Computed values

r2SCAN predicts that InCs₂Br₂Cl₃ [Fmm2] has a ⟨d_NN⟩ for Br of 2.640 Å.
HSE06 gives K₂TeIBr₃ [Fmm2] a ⟨d_NN⟩ for Br of 2.755 Å.
HSE06 gives BiInRb₂Br₅Cl [P1] a ⟨d_NN⟩ for Br of 2.874 Å.